## Cu3NdS3 [P-31m]
HSE06 results
remark: 4f levels left out
calculated E_g^dir: 2.27 eV

## AgAs2 [P21/c]
HSE06 results
calculated E_g^dir: 1.20 eV
calculated SOC-corrected band gap: 0.95 eV

## CdO4Rb6 [P63mc]
r2SCAN+rVV10 results
calculated E_g^dir: 1.90 eV

## As2Ba2MgO8 [P21/c]
HSE06 results
calculated E_g^dir: 5.64 eV

## Ag2SeSiTe2 [Cmc21]
HSE06 results
calculated E_g^dir: 1.45 eV

## HgTe3Zn2 [Cc]
HSE06 results
calculated E_g^dir: 1.44 eV
calculated SOC-corrected band gap: 1.13 eV

## LaO4U [Fddd]
r2SCAN results
calculated E_g^dir: 1.04 eV

## La6BO6N3 [Cmcm]
HSE06 results
calculated E_g^dir: 2.02 eV